DFT results

| Compound | Symmetry | Case | Functional | Remark | Result |
|---|---|---|---|---|---|
| hydroxylated monoclinic HfO2(001) surface bearing 7.6 bridging OH per nm² | - | reaction O-Zr(NMe2)3* + H2O → O-Zr(NMe2)2(OH)* + HNMe2 (co-reactant's ligand exchange; following O-H* + Zr(NMe2)4 → O-Zr(NMe2)3* + HNMe2; the grafted Zr is bonded to two O and one OH of the surface), 1.06 nm² cell | transition-state theory on r2SCAN+rVV10 | this method missed its lab check on barriers; a higher saddle may lie on the way; a lower path may exist; the barrier may be largely the molecule's release from another site | log10 of the number of barrier crossings per second per free site from the gas at 1 Torr and 400 °C 4.8; log10 k for the surface reaction of the adsorbed reactant (k in s⁻¹, 100 °C) 4.7; log10 k for the surface reaction of the adsorbed reactant (k in s⁻¹, 200 °C) 6.5; log10 k for the surface reaction of the adsorbed reactant (k in s⁻¹, 300 °C) 7.7; log10 k for the surface reaction of the adsorbed reactant (k in s⁻¹, 400 °C) 8.5 |
| the transition state of the gas-phase insertion RhCl3 + SiHCl → Rh(SiHCl2)Cl2 | - | singlet path, step 2 of 2 | ωB97X-D3(BJ) | - | absolute value of the imaginary frequency 45 cm-1; sum of Hirshfeld atomic charges Σq over the fragment from reactant 1 -0.14 e |
| non-crystalline In–Ga–Zn oxide with [In]:[Ga]:[Zn] = 2:1:1 | - | In atom (bonded to 5 O; to 6 O without the defect; 2.31 Å from the defect) at an O vacancy holding one H (charge +1; as H on metal; the missing O was bonded to 3 In; nearest metals In at 1.9 Å, In at 2.1 Å, In at 2.3 Å, In at 3.1 Å and Ga at 3.3 Å) | HSE06 on r2SCAN geometries | such values missed their lab check, which had only other elements; a learned potential made the glass | C_Q (e²qQ/h) of ¹¹⁵In 235 MHz |
| zinc-blende gallium monoarsenide | F-43m, No. 216 | defect pair of silicon at the gallium position and antisite arsenic on the gallium sublattice (Si_Ga–As_Ga), charge +1, atom: As with 4 As at 2.53 to 2.73 Å, part of the defect | r2SCAN ΔSCF | such values missed their lab check; one k-point can split like atoms by about 0.3 eV | As 3d core-level shift relative to the perfect crystal 1.03 eV; initial-state contribution to the As 3d core-level shift relative to the perfect crystal 1.16 eV; final-state contribution to the As 3d core-level shift relative to the perfect crystal -0.13 eV |